DFT results

Q: What does HSE06 (relaxed in HSE06) give for self-trapped holes (a peroxide at charge +2) in amorphous In-Ga-Zn oxide (In:Ga:Zn = 1:1:4) (remark: a learned potential made the glass; not checked against measurements, and a related check on crystals missed)?
A: The inter-site SD of the +2/+1 charge transition level (CTL) for sites at the top of the VB is 0.38 eV.